Computed values

amorphous SiO₂ with free OH at a surface density of 1.4 groups/nm², one impact of a neutral 50 eV Ar atom, incident 30° off normal, on a line 1.65 Å from O 0.6 Å below the top and 1.90 Å from Si 1.2 Å below the top, slab at 0 K / r2SCAN (remark: not checked against measurements; one trajectory, not a mean; a learned potential made the glass) / lasting energy change (of the relaxed slab and whatever left it, at rest, over the untouched slab and the free projectile) 4.81 eV
uncovered amorphous Al₂O₃ surface, one impact of a neutral 25 eV Ar atom, impacting along the normal, with in-plane distances of 0.79 Å from O (0.6 Å below the surface top) and 0.88 Å from Al (1.2 Å below the surface top), at 0 K / r2SCAN (remark: not checked against measurements; one trajectory, not a mean; a learned potential made the glass) / lasting energy change (of the relaxed slab and whatever left it, at rest, over the untouched slab and the free projectile) 1.47 eV